monoclinic FeSn2O2Cl2 (C2/m) | HSE06 | computed energy gap: 2.81 eV
triclinic C20H31N8O11V3Zn2 (P1) | HSE06 | computed energy gap: 3.46 eV
monoclinic KCr(SeO4)2 (C2/m) | HSE06 | computed energy gap: 4.59 eV
monoclinic Tl3Sc2PuSe6 (C2/m) | r2SCAN+rVV10 | computed energy gap: 0.85 eV
tetragonal Tl2TcBr5Cl (I4mm) | r2SCAN+rVV10 | computed energy gap: 1.62 eV
triclinic C9H11Cl3N2O5 (P-1) | HSE06 | computed energy gap: 3.83 eV
double perovskite NaLa2OsO6 | HSE06 | computed energy gap: 2.58 eV
orthorhombic TlThCl5 (Immm) | HSE06 | computed energy gap: 4.69 eV
cubic Sc2RhGa (Fm-3m) | r2SCAN | computed energy gap: 0.00 eV
hexagonal UIrGa (P-62m) | r2SCAN | computed energy gap: 0.00 eV [lab value: band gap = 0 eV (ZrNiAl type, a metal, no gap)]
Na2CaNpF8 (I-4m2) | r2SCAN | computed energy gap: 1.76 eV
rhombohedral BaPdO3 (R-3m) | HSE06 | computed energy gap: 1.98 eV